First-principles data

formula	space group	case	method	remark	result
Cl diffusion along the symmetric tilt grain boundary of hcp Ru with boundary plane (11-21) and tilt axis [1-100]	-	-	r²SCAN	this method missed its lab check	Em of the substitutional Cl–Ru vacancy pair along [1-100] 2.27 eV; Em of the substitutional Cl–Ru vacancy pair along [11-2-6] 2.41 eV; migration activation energy Em of interstitial(cy) Cl parallel to [1-100] 0.86 eV; migration activation energy Em of interstitial(cy) Cl parallel to [11-2-6] 0.98 eV
bixbyite yttrium oxide	-	substitutional Si on the Y site complexed with an Y vacancy defect (Si_{Y}–Vac_{Y}), charge -1, spin 1/2, on the Y site with 6 O at a mean 2.28 Å and the Y site with 6 O at a mean 2.28 Å, about C1 symmetry, nucleus: Y with 6 O at 2.24 to 2.33 Å, 4.96 Å from the atom with the most spin	DD-PBE0 on HSE06 geometries	this charge is never the stable one; the isotropic part lacks core polarization	⁸⁹Y isotropic hyperfine coupling constant -1.07 MHz; anisotropic ⁸⁹Y hyperfine parameter b (A∥ = a + 2b) -0.39 MHz
Br at the Σ3 (112)[1-10] symmetric tilt grain boundary in bcc Mo	-	one solute atom per 0.73 nm²	RPBE	the same calculation in r2SCAN missed its lab check	min E_seg vs. substitutional solute in bulk Mo (E_seg < 0: segregation favored) -0.44 eV
pristine (111) facet of Al	-	ordered monolayer of the sulfonic acid C18H38O3S (R-SO3H → RSO3* + ½ H2, R = octadecyl), surface density 4.15 molecules per nm², 2 in each cell	r2SCAN+rVV10 on rev-vdW-DF2 geometries	not checked against measurements	work function of the surface without the monolayer 4.15 eV
beta-gallium oxide	C2/m	substitutional P on the O site (P_{O}), O site with Ga coordination number 4 and average bond distance 2.01 Å, supercell moment 1 μB for charge +4, 0 μB for charge +3	HSE	it has rearranged away from the named sites; one charge is never the lowest (negative U); the same atoms are lower as another defect; an unsure charge correction	mass-weighted structural difference ΔQ = (Σ mi ΔR_i²)^½ between charge states +4 and +3 7.19 amu^½ Å; largest single-atom relaxation between charge states +4 and +3 0.78 angstrom
the aqueous reaction SiF3(N(CH3)(SiH3)) + H3PO4 → SiH3(NHCH3) + SiF3(OP(O)(OH)2)	-	undissociated molecules at 1 mol/L in pure water, no explicit solvent	ωB97M-V/SMD//B3LYP-D4	checked against only a few measurements	reaction free energy at 25 °C -10.2 kJ/mol; electronic reaction energy ΔE -10.1 kJ/mol
amorphous Ga-Zn oxide (Ga:Zn = 5:1)	-	H atom (neighbours Ga at 1.62 Å (which has 3 O), Zn at 1.79 Å (3 O); nearest O at 2.58 and 2.61 Å) at an O vacancy with one H 2.2 Å away (charge 0; as H on metal; the missing O was bonded to 2 Ga and 1 Zn; the metals nearest to the vacant site are Ga at 1.8 Å, Ga at 2.0 Å, Zn at 2.4 Å, Ga at 3.1 Å and Ga at 3.1 Å)	HSE06 on r2SCAN geometries	a learned potential made the glass; this form is never the stable one in HSE06	integrated s spin density within the atom's PAW sphere 0.001 electrons
alpha-Al2O3	R-3c	Sc on Al's site, charge -1, spin 1/2, about C1 symmetry, nucleus: O with 4 Al at 1.85 to 1.98 Å, 3.31 Å from the atom with the most spin	r2SCAN on HSE06 geometries	in a test radical the isotropic part was over 25% off the all-electron value	¹⁷O isotropic hyperfine coupling constant -27.0 MHz; anisotropic part b of the ¹⁷O hyperfine interaction (A∥ = a_iso + 2b) -1.28 MHz
In-Ga-O in the amorphous phase (In:Ga at. ratio 1:5)	-	O atom (bonded to 1 In and 2 Ga at 1.82 to 2.13 Å) (the 3rd highest in coupling of 3 such), pristine structure from quench run 8	r2SCAN with semicore states	such values missed their lab check; a learned potential made the glass	nuclear quadrupole coupling constant C_Q of ¹⁷O -5.13 MHz
cubic SrTiO₃ (Pm-3m) with a 6.25% Y fraction on the Sr sublattice (1.0×10²¹ cm⁻³)	-	neutral dopants on a regular lattice, r2SCAN cell of the dopant-free crystal, SOC off	TASK on r2SCAN geometries	not checked against measurements; forms that distort the whole host were lower	valence-band shift ΔEv relative to the undoped crystal, aligned at the host cores -0.047 eV; fraction of spectral weight preserved at the valence band edge 99 %; Y character of the VBM 0.1 %; dopant-induced CB edge shift (host-core reference) 0.071 eV; Bloch spectral weight of the CB edge 100 %; proportion of the CBM wavefunction residing on Y 0.4 %
[Zr(C₆H₁₀NO₄)(OH)(H₂O)₂] species in an aqueous medium	-	capped octahedral, singlet, ligand bound by 2 alcohol O, 1 amine N and 1 carboxyl O; ligand, in any protonation state: bicinate	ωB97M-V/SMD//B3LYP-D4 with no outer waters	-	maximum Zr–OH₂ Wiberg bond index 0.29
atomic Cl adsorbed on Si-terminated Mo3Si(110) precovered with 17.7 Mo per nm²	-	1.35 nm² cell	rev-vdW-DF2	-	shortest Cl-Mo distance (adsorbate Cl, surface Mo) 2.47 angstrom
Ti2N	P42/mnm	Cd migration by the interstitial mechanism	r²SCAN	-	magnetic moment of the cadmium atom in the minimum-energy configuration 0 μB; relaxation volume Ω_rel of the lowest-energy state 16.9 Å³; minimum Cd-Ti distance in the ground state 2.40 angstrom; minimum Cd-N distance in the ground state 2.66 angstrom
the aqueous cleavage of the Si-Si bond of Si(OH)3-SiH2PH2 (a cluster model of phosphorus-doped silicon) by HF	-	3 further explicit waters, etchant at 1 mol/L, associative path	ωB97M-V/SMD//B3LYP-D4	this method missed its lab check	ΔGPC relative to isolated reactants (T = 25 °C) -111.6 kJ/mol
gas-phase conversion of BHBr₂ to BH₂Br via protonolysis by H₂ with release of HBr	-	-	ωB97M-V//ωB97X-D3(BJ)	this method missed its lab check on activation energies	activation enthalpy at 298 K relative to the separated reactants on the singlet surface 118.9 kJ/mol
a Si vacancy near the interface of pseudomorphic Si0.75Ge0.25 on Si(001)	-	3.4 Å into the Si from interface 1	r²SCAN	one site in one model; the same calculation in HSE06 missed its lab check	-1/-2 trap level above the Si₀.₇₅Ge₀.₂₅ valence band edge 0.40 eV
Si2H6 adsorbed on Co/Si-terminated CoSi(100) precovered with 1.3 iPr-amd per nm²	-	1.56 nm² cell, iPr-amd: N,N'-diisopropylacetamidinate	rev-vdW-DF2	this method missed its lab check on clean surfaces; it may split as it lands; an adsorbed state may be short-lived; the clean surface's cell may differ in width	E_ads − E_ads(clean surface), positive if weaker 0.03 eV
gas-phase insertion reaction of GeH₂ with WOCl₄ giving WO(GeH₂Cl)Cl₃	-	-	ωB97X-D3(BJ)	-	q(W) (Hirshfeld, product) 0.56 e; q(Ge) (Hirshfeld, product) 0.22 e
β polymorph of Si₃N₄ with 6.0 NH₂ and 6.0 NH per nm² on its (0001) facet	-	one impact of a neutral 50 eV Ar atom, incident along the normal, aimed at a point 0.1 Å from the highest Si atom, on a line that passes 0.52 Å from H 0.9 Å above the top and 0.98 Å from N at the top, slab at 0 K	r2SCAN molecular dynamics	one trajectory, not a mean	peak recoil kinetic energy of any single H atom in the slab 5.52 eV
ferroelectric lithium niobate	-	substitutional Bi on the Nb site (Bi_{Nb}), best-case growth conditions for incorporation, μ_Bi = -1.72 eV and μ_Nb = -7.72 eV with the elemental standard states as zero	r2SCAN with HSE06 band edges	not checked against measurements	formation energy E_f of the defect with charge 0 for a Fermi level at the top of the valence band 1.56 eV; formation energy E_f of the defect with charge -1 for a Fermi level at the top of the valence band 4.53 eV; formation energy E_f of the defect with charge -2 for a Fermi level at the top of the valence band 7.21 eV; formation energy for EF in the middle of the band gap 1.56 eV
an In dangling bond (backed by two P and one O) near the interface of HfO2 on In-terminated InP(001)	-	0.9 Å into the InP from interface 2, the lower cation-terminated (001) face of InP against HfO2, total charge +1, reaction: In-H → bare In + H in a nearby bond	r²SCAN	one path at one site in one model; more than one step, with one saddle converged; not checked against measurements	activation barrier in the forward direction 0.05 eV
cyclo[C(CHCH)CHCHCHCH]* -> cyclo[C(CHC)CHCHCHCH]* + H* on Al-terminated Ni₂Al₃(10-11)	-	-	harmonic transition-state theory on r2SCAN+rVV10//rev-vdW-DF2	the same calculation in rev-vdW-DF2 missed its lab check on barriers	log10(k1/s⁻¹), forward step, T = 200 °C 4.5; log10(k1/s⁻¹), forward step, T = 300 °C 6.1; log10(k1/s⁻¹), forward step, T = 400 °C 7.2; log₁₀(k_−1/s⁻¹), reverse step, per site with θ = 1 for each reacting adsorbate, T = 300 °C 2.7
amorphous In-Ga oxide (In:Ga = 1:1)	-	Ga atom (bonded to 4 O; 3.91 Å from the defect) at interstitial H (charge -1; as a hydroxyl; nearest metals Ga at 2.4 Å, In at 2.5 Å, In at 2.6 Å, Ga at 2.6 Å and Ga at 2.8 Å)	HSE06 on r2SCAN geometries	such values missed their lab check; a learned potential made the glass; it may ionize in a larger cell; metals trap two of the electrons, and in HSE06 such forms are almost never as stable as charge +1; includes a lasting rearrangement of the glass	⁷¹Ga C_Q -10.8 MHz
In-Zn-O in the amorphous phase (In:Zn at. ratio 1:3)	-	O atom (neighbours Zn at 1.95 Å (which has 4 O), Zn at 2.03 Å (5 O), Zn at 2.11 Å (4 O), In at 2.19 Å (5 O); 1.75 Å from the defect) at an O vacancy (charge +2; the missing O was bonded to 1 In and 2 Zn; nearest metals Zn at 2.2 Å, In at 2.2 Å, Zn at 2.2 Å, Zn at 2.5 Å and Zn at 2.8 Å), 1 eV smearing, energy calibration from the experimental ZnO peak position	r2SCAN with half a core hole	not checked against measurements; a learned potential made the glass	oxygen K-edge photoabsorption cross section at peak 1 of 4 0.99 Mb; O K-edge absorption cross section at the 2nd of 4 peaks 0.98 Mb; O K-edge absorption cross section at the 3rd of 4 peaks 0.69 Mb; photoabsorption cross-section σ at O K-edge peak 4 of 4 0.50 Mb
O interstitial in amorphous In-Ga-Zn-O (In:Ga:Zn = 5:1:6)	-	mean value over the sites	r²SCAN	a learned potential made the glass; not checked against measurements; it may sooner change its charge at most sites; a lower hop is often missed	lowest single-hop barrier (charge 0, the O-O bond passes to another pair of O) 1.07 eV
adsorbate-free, SrO-terminated (001) slab of tetragonal SrTiO₃	-	etch step CCl4(g) → CCl3 (on 1 Sr) + Cl (on 2 Sr), where the CCl3 is held only through its Cl, with no bond from its C to the surface (CCl4 breaking its C-Cl bond), 1.21 nm^2 surface supercell	r2SCAN+rVV10	a structure isn't fully relaxed	Bader atomic charge of the reacting strontium atom in the transition-state structure 1.64 e; Bader atomic charge of the reacting oxygen atom in the transition-state structure -1.30 e; Bader atomic charge of the reacting carbon atom in the transition-state structure 0.37 e; Bader atomic charge of the reacting chlorine atom in the transition-state structure -0.82 e
gallium arsenide (GaAs)	-	antisite Ga on the As sublattice complexed with substitutional N on the As site (Ga_{As}–N_{As}), charge 0, spin 1, about Cs symmetry, nucleus: Ga with 3 As at 2.46 to 2.47 Å and 1 Ga at 2.48 Å, 2.48 Å from the atom with the most spin	PBEsol on HSE06 geometries	the ground state is unsure; the isotropic part lacks core polarization	⁶⁹Ga isotropic hyperfine coupling 79.9 MHz; Ga-69 dipolar hyperfine constant A_dip (A∥ = A_iso + 2A_dip) 8.96 MHz
Ag	Fm-3m	free-standing 1.19 nm thick (111) film, 5 atomic layers, with 6.9 H atoms/nm² adsorbed in an ordered layer on the top face, 300 K, current along [1-21]	RPBE on rescaled r2SCAN geometries	not checked against measurements	Sharvin conductance per unit width 9.85 G₀/nm; Sharvin conductance per unit area 0.628 ×10¹⁵ S/m²; conductance per unit cross section relative to bulk in the ballistic limit 0.757; (σ/τ)/(σ/τ)_bulk at equal constant τ 0.555; G_bal/G_bal,clean along the same crystal direction 0.743
transfer of one hydrogen atom from H₂O₂* to the surface, leaving OOH*, on Ir(111) initially covered with 1.9 Cp rings/nm²	-	cell cross-section 1.61 nm^2	RPBE//rev-vdW-DF2	the layer has a lower arrangement that the search missed; the clean surface's cell may differ in width	TS energy shift, covered minus clean surface, gas-referenced -0.08 eV
reaction Rh(CH2CHCHCH2)(Cp)* → Rh(CH2CHCHCH2)* + (Cp)* on Rh(211) precovered with 7.3 CO per nm²	-	cell cross-section 1.78 nm^2	harmonic transition-state theory on optB88-vdW//rev-vdW-DF2	the same calculation in rev-vdW-DF2 missed its lab check on clean surfaces' barriers; DFT didn't follow the whole path; may be too fast, as any rise to the separated fragments isn't counted	log10(k1/s⁻¹), forward step, T = 200 °C -4.5; log10(k1/s⁻¹), forward step, T = 300 °C -1.5; log10(k1/s⁻¹), forward step, T = 400 °C 0.7; common logarithm of the reaction probability per surface collision from the gas phase at 300 °C, layer blocking not included 0.0
amorphous In-Ga-Zn oxide (In:Ga:Zn = 2:3:1)	-	O atom (bonded to 2 In, 1 Ga and 1 Zn; 3.47 Å from the defect) at interstitial H (charge +1; as a hydroxyl; nearest metals Ga at 2.3 Å, In at 2.6 Å, In at 2.7 Å, In at 2.9 Å and In at 2.9 Å)	HSE06 on r2SCAN geometries	such values missed their lab check; a learned potential made the glass	nuclear quadrupole coupling constant C_Q of ¹⁷O -2.61 MHz
clean low-quartz SiO₂(0001) terminated by siloxane bridges	-	band of the Si-N stretch of N bonded to two C and Si (mixed with the symmetric N-C stretch of CH3 bonded to N; motion of the slab's own bonds; one mode per cell) at the reacting site after the step SiMe3(NMe2) → SiMe3* + NMe2*, supercell cross-section 1.4 nm²	rev-vdW-DF2	such values missed their lab check in r2SCAN+rVV10; the product may have lower forms; less sure, as it couples to atoms that were held	harmonic frequency 677 cm^-1